Calculated properties

[RPBE] AlB2-type NbB2 (space group P6/mmm) (remark: not checked against measurements): squared Drude plasma energy (along a) = 67.3 eV², squared Drude plasma energy (along c) = 71.8 eV²
[RPBE] tetragonal dizirconium silicide (Zr₂Si) (space group I4/mcm) (remark: not checked against measurements): squared Drude plasma energy (along a) = 7.42 eV², squared Drude plasma energy (along c) = 21.5 eV²
[r²SCAN] A15 Mo₃Ge (space group Pm3̄n) (remark: not checked against measurements): squared Drude plasma energy = 33.8 eV²
[GGA-PBEsol] hexagonal molybdenum phosphide (remark: not checked against measurements): squared Drude plasma energy (along a) = 27.7 eV², squared Drude plasma energy (along c) = 37.5 eV²
[r2SCAN+SOC] hexagonal strontium nickel germanide (SrNi₂Ge) (space group P6₃/mmc) (remark: not checked against measurements): squared Drude plasma energy (along a) = 41.0 eV², squared Drude plasma energy (along c) = 2.63 eV²
[RPBE] D022 Al3Ta (space group I4/mmm), D022 structure (remark: not checked against measurements): squared Drude plasma energy (along a) = 3.65 eV², squared Drude plasma energy (along c) = 4.25 eV²
[r²SCAN] Os (space group P63/mmc) (remark: not checked against measurements): squared Drude plasma energy (along a) = 65.3 eV², squared Drude plasma energy (along c) = 91.8 eV²
[r²SCAN] monoclinic Al-Mo compound Al₈Mo₃ (space group C2/m) (remark: not checked against measurements; it has a gap in HSE06, so may be no metal): squared Drude plasma energy (xx, along a) = 0.226 eV², squared Drude plasma energy (yy, along b) = 0.117 eV², squared Drude plasma energy (zz) = 0.235 eV²
[r²SCAN] rock-salt tin arsenide (space group Fm3̄m) (remark: not checked against measurements): squared Drude plasma energy = 77.3 eV²
[GGA-PBEsol] cubic V-Ir compound VIr₃ (space group Pm3̄m) (remark: not checked against measurements): squared Drude plasma energy = 31.0 eV²
[RPBE] theta-TaN (space group P-6m2) (remark: not checked against measurements): squared Drude plasma energy (along a) = 1.07 eV², squared Drude plasma energy (along c) = 0.700 eV²
[GGA-PBEsol] damiaoite (PtIn₂) (remark: not checked against measurements): squared Drude plasma energy = 61.4 eV²
[r²SCAN] delta-Ni₂Al₃ (space group P3̄m1) (remark: not checked against measurements): squared Drude plasma energy (along a) = 33.1 eV², squared Drude plasma energy (along c) = 20.0 eV²
[r²SCAN] AuCu3-type YIn3 (space group Pm-3m) (remark: not checked against measurements): squared Drude plasma energy = 43.0 eV²
[GGA-PBEsol] orthorhombic magnesium aluminum silicide (MgAlSi) (space group Pnma) (remark: not checked against measurements): squared Drude plasma energy (along a) = 12.5 eV², squared Drude plasma energy (along b) = 49.7 eV², squared Drude plasma energy (along c) = 37.4 eV²
[RPBE] CaPd2P2 (space group I4/mmm) (remark: not checked against measurements): squared Drude plasma energy (along a) = 18.0 eV², squared Drude plasma energy (along c) = 34.7 eV²